DFT results

[rev-vdW-DF2] reaction TiCpCl3* → TiCpCl2* + Cl* on Si-terminated C54-TiSi2(111) precovered with 13.9 H per nm², 1.36 nm² cell (remark: the surface itself rearranges; may include a further rebuilding of the surface): Ti-Cl distance in the transition state (breaking bond) = 3.15 Å, magnitude of the transition state's imaginary frequency (rigid slab) = 18 cm-1, net Bader charge on the adsorbate in the transition state = -0.38 e, zero-point correction to the forward barrier = -0.01 eV